amorphous InGaZnO4 (a-InGaZnO4), O atom (bonded to 1 In, 1 Ga and 2 Zn; 2.97 Å from the defect) at interstitial H (charge +1; as a hydroxyl; nearest metals Ga at 2.3 Å, Ga at 2.4 Å, Zn at 2.6 Å, Zn at 2.6 Å and Ga at 2.9 Å)
functional: LAK on r²SCAN geometries
remark: such values missed their lab check; a learned potential made the glass
¹⁷O quadrupolar coupling constant C_Q: -2.35 MHz